First-principles data

orthorhombic MnSbSe<sub>2</sub>Br (No. 62), (010) surface, 7.9 Å film / LDA (remark: not the ground state) / magnetic moment 1.00 μB per atom
orthorhombic CoIr<sub>3</sub> (No. 44), (100) surface, 8.1 Å film / HSE06 / magnetic moment 0.88 μB per atom
orthorhombic IrLa<sub>3</sub>O<sub>7</sub> (No. 63) / BLYP / magnetic moment 0.15 μB per atom
hexagonal Cu<sub>2</sub>Ni<sub>7</sub> (No. 189) / BEEF-vdW / magnetic moment 0.39 μB per atom